Pd3Ni in No. 123, neutral Ni(Pd) (next to 4 Ni and 8 Pd), 32-site supercell; r²SCAN; near-Fermi-level density of states (DOS, window half-width ≈ 0.4 eV) 0.950 states/eV per atom; near-EF spin polarization -46.18 %; total spin magnetic moment of the cell 14.96 μB; maximum atom-resolved spin moment 1.101 μB